Calculated properties

With DFT-HSE06, we obtain for one F atom replacing one O atom in a-InGaZnO₄ cooled at a rate of 3 K ps⁻¹ (O site, original bond lengths 1.82 Å (Ga), 1.91 Å (Zn), 2.07 Å (In)) (remark: a learned potential made the glass; not checked against measurements; one site in one model; the ion has left its site, so it's more like an interstitial near a neutral vacancy; includes a lasting rearrangement of the glass) a transition level below conduction band (+1/-1) of -0.45 eV.
Calculations on a single F-for-O substitution in an amorphous oxide with cation composition In:Ga:Zn = 4:1:1 (O site originally coordinated by four In atoms at 2.12, 2.15, 2.17 and 2.20 Å) with DD-PBE0 (remark: a learned potential made the glass; not checked against measurements; one site in one model; includes a lasting rearrangement of the glass) yield a transition level below conduction band (+1/-1) of -0.74 eV.
Calculations on self-trapped holes (a peroxide at charge +2) in amorphous Ga2O3 (on atoms within a few Å of an O site at the top of the valence band, originally bonded to Ga at 1.87 Å, Ga at 1.98 Å, Ga at 2.07 Å) with DD-PBE0 (remark: a learned potential made the glass; not checked against measurements, and a related check on crystals missed; one site in one model) yield a transition level below conduction band (+2/0) of 2.74 eV and a transition level above valence band (+2/0) of 2.00 eV.
Calculations on F on O's site in amorphous In-Zn oxide (In:Zn = 1:1) (at an O site originally bonded to In at 2.10 Å, In at 2.14 Å, In at 2.17 Å, In at 2.18 Å) with HISS (remark: a learned potential made the glass; not checked against measurements; one site in one model) yield a transition level below conduction band (+1/-1) of -0.97 eV.